Computed values

According to r2SCAN+rVV10, a substitutional Zn impurity at the Mg site (ZnMg) in Ca3Mg2Ag (space group P4/mmm, #123) (site fraction 1/8) has a DOS within ~0.4 eV of EF of 0.704 states/eV per atom. At the r2SCAN level, MgZr4Cu (space group P4/mmm, #123) shows a DOS within ~0.4 eV of EF of 0.780 states/eV per atom. At the SCAN level, Ti2WCr3 (space group P4/mmm, #123) shows a DOS within ~0.4 eV of EF of 0.906 states/eV per atom, a degree of spin polarisation around EF of -69.94 % and a highest spin magnetic moment among all atomic sites of 2.294 μ_B. At the AM05 level, a substitutional Mo impurity at the Ti site (MoTi) (next to 3 Ni and 11 Ti) in Ti13Ni2 (space group P-1, #2) (7.69% Mo doping) shows a DOS within ~0.4 eV of EF of 1.330 states/eV per atom. According to HSE06, a neutral Au vacancy (11-fold site) in Au4Ag7 (space group P-6m2) (33-atom cell) has a DOS within ~0.4 eV of EF of 0.220 states/eV per atom. At the PBEsol level, a neutral Cu vacancy defect (VCu) in CuSn2SeS3 (space group R-3m, #166) (28-atom simulation cell) shows a DOS within ~0.4 eV of EF of 0.317 states/eV per atom. According to N12, NbPt12Zn3 (space group P4/mmm, #123) has a DOS within ~0.4 eV of EF of 0.689 states/eV per atom. According to PBEsol, a neutral H interstitial (H_i) in Y8Sn5Bi (space group I-4, #82) (28-atom simulation cell) has a DOS within ~0.4 eV of EF of 0.579 states/eV per atom. According to r2SCAN, PdCu2 (space group I4/mmm, #139) has a DOS within ~0.4 eV of EF of 0.280 states/eV per atom. At the PBEsol level, HfNb2Ga3 (space group P2/m, #10) shows a DOS within ~0.4 eV of EF of 0.460 states/eV per atom. According to PBEsol, In3Ga3N3PAs2 (space group P1, #1) has a DOS within ~0.4 eV of EF of 0.187 states/eV per atom and a mixing energy relative to In6N3PAs2 and Ga6N3PAs2 in the P31m structure of 51.52 meV atom⁻¹. At the r2SCAN level, RhSn4 (space group C2/m, #12) shows a DOS within ~0.4 eV of EF of 0.370 states/eV per atom.